Calculated properties

Calculations on O on Te's site beside a vacancy of Te in the same plane in free-standing monolayer 2H-MoTe2 with HSE06 hybrid DFT (remark: such sites, shapes and spins missed their lab check) yield a distance from O to the nearest Mo atom, charge state q = -1 of 2.02 Å, a Bader partial charge on the O atom, cell charge -1 of -1.13 e, a distance from O to the nearest Mo atom, charge state q = -2 of 2.03 Å and a Bader partial charge on the O atom, cell charge -2 of -1.13 e.